DFT results

zinc-blende GaP, pair made of O replacing P and Cd replacing Ga (O_P–Cd_Ga), charge 0, C3v symmetry, atom: the defect's O, with 3 Ga and 1 Cd as neighbours | r²SCAN | highest single-atom vibrational wavenumber with all other atoms frozen: 346 cm-1 | second-highest vibrational wavenumber from the single-atom partial Hessian (all other atoms frozen): 346 cm-1 | lowest principal Einstein frequency of the atom with the rest of the lattice held fixed: 290 cm-1
hafnon (HfSiO4), pair made of the H interstitial and F replacing O (H_i–F_O), charge +1, spin 1/2, about C1 symmetry, nucleus: Si with 3 O at 1.60 to 1.61 Å and 1 F at 1.70 Å, 1.98 Å from the atom with the most spin | HSE (remark: this charge is never the stable one; the isotropic part lacks core polarization) | eigenvalue of A(²⁹Si) closest to zero: 16.1 MHz | middle principal silicon-29 HFC value by magnitude: 26.4 MHz | ²⁹Si principal hyperfine coupling constant of largest magnitude: 27.0 MHz
MgO (magnesium oxide) [Fm-3m], pair made of Ti replacing Mg and Ga replacing Mg (Ti_Mg–Ga_Mg), charge 0, spin 1/2, about C2v symmetry, nucleus: Ti with 6 O at 2.05 to 2.34 Å, part of the defect and with the most spin | PBEsol on HSE06 geometries (remark: transition-metal guests' couplings missed their lab check; this charge is never the stable one; much of the isotropic part may be the PAW potential's error; the orbital term is left out, and may be large) | ⁴⁷Ti Fermi contact term a_iso: 27.8 MHz
reactant-side complex in the gas-phase protolytic ligand exchange AlH(CH3)2 + CH3C(O)OH → Al(CH3C(O)O)(CH3)2 + H2, in the singlet electronic state | ωB97X-D3(BJ) | ΔS with respect to the free reactants at 298 K and 1 bar: -176.1 J/(mol K) | Σq_Hirshfeld (atoms of reactant 1): -0.17 e
amorphous In-Ga-Zn-O (In:Ga:Zn = 1:1:4), In atom (bonded to 4 O; to 5 O without the defect; 2.54 Å from the defect) at an O vacancy holding one H (charge +1; as H on metal; the missing O was bonded to 1 In, 1 Ga and 2 Zn; nearest metals Ga at 1.8 Å, Zn at 2.0 Å, In at 2.5 Å, Zn at 2.6 Å and Ga at 3.2 Å) | r²SCAN (remark: not checked against measurements; a learned potential made the glass; without the cell's charged background, about 0.2 eV higher per unit of positive charge; with the core hole its sign may differ) | initial-state chemical shift of the In 1s binding energy from its mean in the defect-free film: 0.77 eV | initial-state ΔBE(In 1s) vs. the same atom without the defect: 0.48 eV
HfO2 (hafnium oxide) [Pca21], pair made of Zr replacing Hf and Y replacing Hf (Zr_Hf–Y_Hf), charge +1, spin 1, about C1 symmetry, nucleus: Hf with 7 O at 2.02 to 2.18 Å, 2.18 Å from the atom with the most spin | DD-PBE0 on HSE06 geometries (remark: the electron may be partly the host's own; the isotropic part lacks core polarization) | isotropic hyperfine coupling constant of ¹⁷⁷Hf: -14.0 MHz | axial part (A∥ − A_iso)/2 of the ¹⁷⁷Hf hyperfine tensor: -0.35 MHz
amorphous In-Ga-Zn oxide (In:Ga:Zn = 2:1:1), In atom (neighbours O at 2.15, 2.15, 2.18, 2.25 and 2.39 Å; H at 1.84 Å; nearest metal Zn at 3.22 Å; 1.84 Å from the defect) at interstitial H (charge -1; as H on metal; nearest metals In at 1.8 Å, Ga at 1.9 Å, Ga at 2.7 Å, Ga at 3.2 Å and In at 3.2 Å) | r²SCAN (remark: not checked against measurements; a learned potential made the glass; the structure isn't a minimum in HSE06; usually not the lowest form at this charge; includes a lasting rearrangement of the glass; without the cell's charged background, about 0.2 eV higher per unit of positive charge; with the core hole its sign may differ) | initial-state chemical shift of the In 1s binding energy from its mean in the defect-free film: 0.20 eV | initial-state ΔBE(In 1s) vs. the same atom without the defect: -0.07 eV
In-Zn-O in the amorphous phase (In:Zn at. ratio 5:1), In atom (bonded to 6 O; 2.59 Å from the defect) at interstitial H (charge +1; as a hydroxyl; nearest metals In at 2.5 Å, In at 2.6 Å, In at 2.7 Å, In at 2.8 Å and Zn at 2.9 Å) | r²SCAN (remark: such values missed their lab check, which had only other elements; a learned potential made the glass) | ¹¹⁵In C_Q: 101 MHz | asymmetry parameter η of the electric field gradient tensor: 0.45